Simulation summary

Formula, Space group, System, Theory, Remark, Result
excess sulfur atom in a-Ti37Al27C36, -, "in one cell, at the most stable site, with nearby atoms Al 2.29, Ti 2.32, Ti 2.42, Ti 2.48, Ti 2.52, Ti 2.84 Å away", DFT-r2SCAN, "a most stable site has a host atom moved to another place, and a lower one may have been missed; a learned potential made the glass", vibrational frequency of S in the fixed host (lowest of three modes) 223 cm⁻¹; vibrational frequency of S in the fixed host (middle of three modes) 314 cm⁻¹; vibrational frequency of S in the fixed host (highest of three modes) 382 cm⁻¹
ordered Hf0.5Zr0.5O2, "Pc, monoclinic", "Rh_Hf center, spin-polarized, total moment 1 μB at charge state -2 and 0 μB at charge state -3, not the lowest-energy structure but a metastable one at charge state -3", DD-r²SCAN, -, mass-weighted displacement ΔQ between the charge states (-2/-3) 4.09 amu^½ Å; largest displacement of an atom between the charge states (-2/-3) 0.61 Å
alpha-MoB, -, -, r²SCAN + SOC + Boltzmann transport, the same calculation in r2SCAN missed its lab check, "electron mean free path at 295 K, as ρλ over the phonon-limited resistivity (along a) 7.51 nm; electron mean free path at 295 K, as ρλ over the phonon-limited resistivity (along c) 8.40 nm; current-weighted electron mean free path at 295 K (along a) 8.20 nm; current-weighted electron mean free path at 295 K (along c) 8.90 nm"
added Mg atom in a-W39Si23N38, -, "largest-void insertion with ionic relaxation, mean of the per-site values", DFT-r2SCAN, a learned potential made the glass, Bader charge of Mg (at the easiest hop's saddle) 1.69 e; Bader volume of Mg (at the easiest hop's saddle) 5.6 Å³; magnetic moment of Mg (at the easiest hop's saddle) 0 μB; distance from Mg to its nearest atom (at the easiest hop's saddle) 2.01 Å
Hf, "P6_3/mmc, hexagonal", interstitial Ni (Ni_i) diffusion, DFT-r2SCAN, -, magnetic moment of Ni (in the lowest state) 0 μB; relaxation volume (in the lowest state) 15.8 Å³; shortest Ni-Hf distance (in the lowest state) 2.35 Å
a shorted capacitor of wurtzite AlN (0001) between Ru(0001) electrodes, -, "8 cation planes thick, hcp Ru strained to fit the film, abrupt single-domain model, with 2/3 N added for each outermost cation at its top interface, at the bottom electrode", PBEsol on r²SCAN+rVV10 geometries, the same calculation in r2SCAN+rVV10 missed its lab check; includes any change in the interface's bonding, change in the electron barrier on polarization switching (pointing away from the electrode minus toward it) -0.07 eV
cubic Y2O3, -, "Al_Y center, charge +1, spin 1/2, on the Y site with 6 O at a mean 2.28 Å, about C1 symmetry, nucleus: Y with 6 O at 2.23 to 2.39 Å, 2.23 Å from the atom with the most spin", PBEsol on HSE06 geometries, the isotropic part lacks core polarization, isotropic ⁸⁹Y hyperfine coupling a 7.34 MHz; axial ⁸⁹Y hyperfine coupling b (A∥ = a + 2b) 0.18 MHz
O-vacancy defect in an a-In-Sc-O film composition of In:Sc = 5:1 (atomic), -, "EF − E_CBM = 0, Δμ = 0 with respect to ½O2", DFT-HSE06, a learned potential made the glass; not checked against measurements, standard deviation over sites of the formation energy (charge +2) 0.71 eV
CdI2-type HfS2, -, Ca_Hf center, r²SCAN+rVV10, -, unpaired electrons (charge -1) 1; unpaired electrons (charge -2) 0.0
pristine (110) facet of Ta, -, "ordered monolayer of the phosphonic acid C11H25O4P (R-PO(OH)2 → RPO3H* + ½ H2, R = 11-hydroxyundecyl), molecular coverage 3.72 nm⁻², 2 per periodic cell", r²SCAN+rVV10 on rev-vdW-DF2 geometries, not checked against measurements, "reaction energy per molecule (from the uncoated surface and the gas, negative if favourable) -4.24 eV; work function of the uncoated surface 5.00 eV"
"hydroxylated m-ZrO2(-111) (2.3 terminal OH, 2.3 bridging OH, 2.3 H2O per nm²)", -, "etch step HBr(g) → Br (on 1 Zr) + H (on 1 O) (HBr splitting its H-Br bond, starting over Zr and O), simulation cell of 1.33 nm²", HSE06-D3(BJ)//r²SCAN+rVV10, not checked against measurements, "adsorption energy before reaction (negative if bound) -0.47 eV; reaction energy (from the separated reactants to the product) -1.84 eV; energy of the same dissociation (from the separated reactants to its lowest product found, which may be bonded otherwise than in the equation) -1.89 eV"
bare Rh(111), -, "surface Rh atom (bonded to 9 Rh, and to W of the adsorbate; 0.1 Å above the adsorbate-free surface's top heavy atom) beside reacted WOCl4 (split into Cl2OW (on Rh) and 2 × Cl (on Rh)), coverage 1.01 per nm²", r²SCAN ΔSCF on r²SCAN+rVV10 geometries, "its lab check passed, but had no case like this; other products may be lower", "core-level Rh 3d5/2 binding energy (from the Fermi level, calibrated to one measured line) 307.48 eV; core-level Rh 3d5/2 binding-energy shift (relative to the substrate's own line) 0.26 eV; initial-state part of the Rh 3d5/2 shift (relative to the substrate's own line) -0.07 eV; final-state (screening) part of the Rh 3d5/2 shift (relative to the substrate's own line) 0.33 eV"
cubic diamond (C), -, "V_C-Ge_C associate, charge +1, spin 1/2, about C2h symmetry, nucleus: C with 4 C at 1.53 to 1.55 Å, 2.44 Å from the atom with the most spin, mean of 4 alike", r²SCAN on HSE06 geometries, -, net spin on the atom (in its Voronoi cell) 0.018 electrons
Co replacing W at the (112)[1-10] STGB in C11b WSi2, -, "most stable site, solute coverage of 1 atom per 0.82 nm²", DFT-r2SCAN, -, shortest Co-Si distance from the solute 2.33 Å; shortest Co-W distance from the solute 2.98 Å; Bader charge of the Co solute -0.29 e; Hirshfeld magnetic moment of the Co solute 0.00 μB; Voronoi volume of the Co solute 13.0 Å³
Hf diffusion along the Σ11 [1-10] symmetric tilt boundary with a (113) boundary plane in fcc Ir, -, -, DFT-r2SCAN, this method missed its lab check, migration barrier of the pair of substitutional Hf and a vacancy on Ir sites (along [1-10]) 2.11 eV; migration barrier of the pair of substitutional Hf and a vacancy on Ir sites (along [33-2]) 3.03 eV
"4H-SiC:O (P63mc, [O] = 1.3×10²¹ cm⁻³, 2.78% of C sites)", -, "periodically repeated neutral dopants, k site coordinated by 4 Si, r2SCAN lattice constants of the pristine host, site symmetry m, no SOC", TASK on r²SCAN geometries, "not checked against measurements; another form is close in energy, and other methods may prefer it", "band velocity relative to the undoped band's (corrected for the array's band folding, conduction band, at the level that one electron per dopant would reach) 0.87; spectral weight kept by the unfolded band (conduction band, at the level that one electron per dopant would reach) 74 %; share of the band on O (conduction band, at the level that one electron per dopant would reach) 1.3 %; share of the band on the replaced atom before doping (conduction band, at the level that one electron per dopant would reach) 1.4 %"
α-Al2O3, R-3c, "Si on Al's site next to interstitial H, net spin 0 μB at charge +2 and 1 μB at charge +1", DFT-HSE06, it has rearranged away from the named sites; one charge is never the lowest (negative U); the pair isn't bound at some charges; such energies were too low in their lab check, vertical photoionization energy (electron release from charge +1) 6.62 eV; vertical emission energy if radiative (hole capture at charge +1) 1.49 eV
first intermediate in the aqueous cleavage of the Si-N bond of Si(NHSiH3)2(NH2)-NHSiH3 (a cluster model of silicon nitride) by HF with HCl, -, "3 further explicit waters, etchant at 1 mol/L, its parts already together, associative path; at this point: adduct", B3LYP-D4/C-PCM, -, Si-N distance (bond to the leaving group) 1.731 Å; Si-F distance (new bond) 1.745 Å; angle between the new bond and the bond to the leaving group 90 degrees
amorphous In-Zn oxide (In:Zn = 1:2), -, "Zn atom (bonded to 5 O at 1.94 to 2.32 Å), defect-free, quenched sample 5", LAK on r²SCAN geometries, such values missed their lab check; a learned potential made the glass, quadrupole coupling C_Q of ⁶⁷Zn 27.8 MHz
gas-phase protolysis ScCp3 + CH3OH → Sc(CH3O)Cp2 + CpH, -, -, transition-state theory with Eckart tunneling on PW6B95-D3(BJ)//ωB97X-D3(BJ), "the same calculation in ωB97M-V missed its lab check on rates; overstated, as the saddle lies below the reactants", "log10 of the rate constant in cm³ molecule⁻¹ s⁻¹ (100 °C, high-pressure limit) -12.5; log10 of the rate constant in cm³ molecule⁻¹ s⁻¹ (200 °C, high-pressure limit) -12.9; log10 of the rate constant in cm³ molecule⁻¹ s⁻¹ (300 °C, high-pressure limit) -13.1; log10 of the rate constant in cm³ molecule⁻¹ s⁻¹ (400 °C, high-pressure limit) -13.2"
β-Ga2O3, "C2/m, monoclinic", "Mg_Ga center, 4i Wyckoff site, 6 O neighbours, mean distance 2.00 Å", DFT-r2SCAN, -, unpaired electrons (charge +1) 0.0
ceria (CeO2), Fm-3m, Be on Ce's site, r²SCAN with HSE06 band edges, r2SCAN misplaces the host's 4f levels; a charge may not be stable; the host's gap may be too narrow; the carriers probably lie mostly on the host's atoms, transition level above valence band (+4/+3) 0.81 eV; transition level below conduction band (+4/+3) 2.81 eV; transition level above valence band (+3/+2) 0.92 eV; transition level below conduction band (+3/+2) 2.71 eV
cleavage of AlCl2I* into AlCl2* and I* on Al/Cu-terminated η2-CuAl(001) (setting with b shortest and a longest), -, -, harmonic transition-state theory on RPBE//rev-vdW-DF2, -, "log10 of the forward rate constant in s⁻¹ (200 °C) 9.6; log10 of the forward rate constant in s⁻¹ (300 °C) 10.3; log10 of the forward rate constant in s⁻¹ (400 °C) 10.7; log10 of the backward rate constant in s⁻¹ (300 °C, per site at unit coverages) 11.1; log10 of the reaction probability per collision from the gas (300 °C) 0.0"
gaseous Zn(dmae), -, name: (2-dimethylaminoethoxo)zinc, binary-encounter-Bethe (BEB) theory on G0W0 levels//ωB97X-D3(BJ), not checked against measurements, total electron-impact ionization cross section at 8 eV 0.181 Å²; total electron-impact ionization cross section at 10 eV 0.722 Å²; total electron-impact ionization cross section at 12 eV 1.57 Å²; total electron-impact ionization cross section at 15 eV 3.12 Å²; total electron-impact ionization cross section at 20 eV 6.59 Å²; total electron-impact ionization cross section at 30 eV 12.0 Å²
GeS2 in non-crystalline form, -, "reaction S-S + NH3 → S-NH2 + H-S of one molecule with one S-S bond, avg. over 3 typical bond sites", r²SCAN+rVV10, "barely checked against measurements; a learned potential made the glass; probably about 0.2 eV too low, to judge by coupled cluster on molecules; many such bonds gave no path; at some sites it includes a lasting rearrangement of the glass", transition-state energy (relative to the free gas and the empty glass) 1.80 eV
"SnSSe stacked AbC BaC on a SnSe2 layer, its S side down and Se side up (S-Sn-Se)", -, "stacking notation starts at the bottom, capitals mark anions, common in-plane lattice imposed on the layers", r²SCAN+rVV10, not checked against measurements, energy relative to AbC AcB stacking -1.87 meV per unit cell; interlayer spacing between the facing atomic planes 3.046 Å; electrostatic potential step (vacuum above minus below) 207.4 mV; interlayer shear mode of rigid layers 17.2 cm-1; interlayer breathing mode of rigid layers 26.9 cm-1; electron transfer from the lower layer to the upper 3.01 ×10¹² cm⁻²
amorphous indium-zinc oxide (1:1 In:Zn), -, "In atom (bonded to 4 O; to 6 O without the defect; 2.72 Å from the defect) at an O vacancy (charge +2; the missing O was bonded to 4 In; nearest metals In at 2.3 Å, In at 2.5 Å, In at 2.7 Å, In at 2.8 Å and Zn at 3.1 Å)", DFT-r2SCAN, "such values missed their lab check, which had only other elements; a learned potential made the glass; includes a lasting rearrangement of the glass", quadrupole coupling C_Q of ¹¹⁵In 286 MHz; field-gradient asymmetry η 0.42
"tetragonal HfO2:Ba,Ta (P42/nmc, 3.12% Ba and 6.25% Ta relative to all cations)", -, "stress-free, Hf29Ta2BaO64 SQS supercell, one configuration", r²SCAN+rVV10, "not checked against measurements; the tetragonal cell is distorted, and is tetragonal only on average", mean optical permittivity 4.82
gas-phase dissociative ionization e⁻ + BH(tBu)2 → B(tBu)2 + H⁺ + 2 e⁻, -, -, PBE0-D3(BJ)//ωB97X-D3(BJ), not checked against measurements, thermochemical threshold energy at 0 K 17.83 eV
"S-doped GaP (F-43m, 7.7×10²⁰ cm⁻³, 3.12% of P sites substituted)", -, "periodic dopants in the neutral charge state, lattice vectors of the r2SCAN-relaxed undoped host, spin-orbit effects omitted", LAK on r²SCAN geometries, the same calculation in HSE06 missed its lab check, calculated change in the band gap on doping (between the host-like band edges) 0.009 eV
a single Ag adatom on monolayer MoS2 under 1.5% of biaxial tension, -, -, transition-state theory on HSE06//r²SCAN+rVV10 with r²SCAN+rVV10's prefactor, "the same calculation in r2SCAN+rVV10 missed its lab check on barriers; only a scale, as the barrier is under 3 kT", rate per path of hopping in the easiest direction (25 °C) 1.5e+11 s⁻¹; rate per path of hopping in the easiest direction (100 °C) 2.2e+11 s⁻¹; rate per path of hopping in the easiest direction (250 °C) 3.3e+11 s⁻¹; rate per path of hopping in the easiest direction (400 °C) 4.1e+11 s⁻¹
clean molybdenum (110) surface, -, "reaction WF6 → WF5* + F* (dissociative adsorption), A = 1.12 nm² per surface cell", RPBE//r²SCAN+rVV10, r2SCAN+rVV10 missed its lab check on barriers; a barrierless path may exist; a higher saddle may lie on the way; other bonds change too; the saddle covers only a later part of the step; the saddle covers only part of the step, reverse barrier 1.19 eV